{"compound": "Ca3Ag2Sn", "space_group": "P4/mmm", "method": "r2SCAN", "imaginary part of the dielectric constant due to interband transitions at 0.5 eV": 44, "imaginary part of the dielectric constant due to interband transitions at 0.75 eV": 14, "imaginary part of the dielectric constant due to interband transitions at 1 eV": 11, "imaginary part of the dielectric constant due to interband transitions at 1.25 eV": 18, "imaginary part of the dielectric constant due to interband transitions at 1.5 eV": 15, "imaginary part of the dielectric constant due to interband transitions at 2 eV": 8.8}
{"compound": "Cs₄HBr₂F", "space_group": "P2/m", "method": "r2SCAN+rVV10", "average Bader charge of Cs [e]": 0.82, "average Bader charge of H [e]": -0.76, "average Bader charge of Br [e]": -0.82, "average Bader charge of F [e]": -0.89}
{"compound": "Pd₂TeO₆", "space_group": "P4₂/mnm", "method": "r2SCAN", "B0 [GPa]": 202}
{"compound": "BaPdIn₂Ge", "space_group": "I4mm", "method": "r2SCAN", "B0 [GPa]": 62}
{"compound": "Sc4Co2Ni", "space_group": "R-3m", "method": "r2SCAN", "formation energy per atom [eV/atom]": -0.22}
{"compound": "C1b MnAuSn", "method": "r2SCAN", "Mn 3d contribution to N(EF) in states per eV per Mn atom": 0.20, "Au 5d contribution to N(EF) in states per eV per Au atom": 0.052, "Sn 5s contribution to N(EF) in states per eV per Sn atom": 0.042, "Sn 5p contribution to N(EF) in states per eV per Sn atom": 0.37}
{"compound": "KMnBr₂F", "space_group": "P4/mmm", "method": "r2SCAN+U+rVV10", "electron effective mass mn* (density of states) [m_e]": 0.38, "electron effective density of states (Nc) at 300 K [cm⁻³]": 5.9e+18, "CB1–CB2 separation within the CBM spin channel [eV]": 0.35, "hole eff. mass [m_e]": 4.4, "hole density-of-states effective mass [m_e]": 14, "effective density of states in the valence band at 300 K [cm⁻³]": 1.3e+21}
{"compound": "V₆SiP", "space_group": "Pm3̄", "method": "r2SCAN", "principal EFG component Vzz at the V site [×10²¹ V/m²]": -2.12, "ηQ(V)": 0.53, "abs(CQ) for V [MHz]": 2.67, "highest ν_NQR(V) [MHz]": 0.555, "principal EFG component Vzz at the Si site [×10²¹ V/m²]": 0.00, "principal EFG component Vzz at the P site [×10²¹ V/m²]": 0.00}
{"compound": "MgGaMoO₄", "space_group": "Imma", "method": "r2SCAN+U", "total magnetic moment per atom [μB/atom]": 0.00}
{"compound": "Li2BaSb2", "space_group": "I4/mmm", "method": "HSE06", "theoretical VBM–CBM gap [eV]": 0.26}
{"compound": "Co₃Te₄", "space_group": "C2/m", "method": "r2SCAN", "electronic DOS at the Fermi energy [per eV per atom]": 0.34}
{"compound": "Sr₆Y₃Cu₈FeO₂₂", "space_group": "P2/m", "method": "r2SCAN+U", "average volume per atom [Å3/atom]": 12.2}
{"compound": "Ti₁₂In₃Sn", "space_group": "Pmmm", "method": "r2SCAN", "formation energy per atom [eV/atom]": -0.22}
{"compound": "Nb₃V₃B₄", "space_group": "Amm2", "method": "r2SCAN", "stiffness coefficient c11 [GPa]": 470, "stiffness coefficient c12 [GPa]": 142, "stiffness coefficient c13 [GPa]": 140, "stiffness coefficient c22 [GPa]": 504, "stiffness coefficient c23 [GPa]": 147, "stiffness coefficient c33 [GPa]": 479}
{"compound": "AcZnPa₂N₅", "space_group": "I4/mcm", "method": "r2SCAN", "splitting of the top two valence bands [eV]": 0.00}
{"compound": "TaV₂Ge₆", "space_group": "C222", "method": "r2SCAN", "average Bader charge of Ta [e]": 1.00, "average Bader charge of V [e]": 0.96, "average Bader charge of Ge [e]": -0.49}